Computed values

| compound | space group | theory | remark | formation energy [eV/atom] |
|---|---|---|---|---|
| trigonal BaSrIn₂Sb₂ (barium strontium indium antimonide) | P-3m1, trigonal | SCAN | doubtful: it includes the strain energy of another functional's geometry | -0.77 |
| cubic Hf₄S (hafnium sulfide) | Pm-3m, cubic | r2SCAN | - | -0.47 |
| tetragonal BaSc₄Ga₅ intermetallic | P4/mmm, tetragonal | HSE06 | doubtful: it includes the strain energy of another functional's geometry | -0.55 |
| orthorhombic LaCoIn₄ intermetallic | Cmcm, orthorhombic | PBEsol | - | -0.37 |